DFT results

formula  system  method  remark  log10 of the reactive sticking probability at 300 °C, assuming no blocking by the layer
reaction Ru(C2H5)Cp(CO)2* → Ru(CH3CH)Cp(CO)2* + H* on NH-precovered Ru(10-15) (8.9 nm⁻²)  surface cell area 1.69 nm²  harmonic transition-state theory on RPBE//rev-vdW-DF2  may be too fast, as any rise to the separated fragments isn't counted  -21.2
CH3CH(CH3)OH(ads) → CH3CH(CH3)O(ads) + H(ads) on Rh(111) at a F precoverage of 9.9 nm⁻²  surface cell area 1.01 nm²  harmonic transition-state theory on optB88-vdW//rev-vdW-DF2  the same calculation in rev-vdW-DF2 missed its lab check on clean surfaces' barriers; any barrier to entering the layer is left out; may be too fast, as any rise to the separated fragments isn't counted  -3.6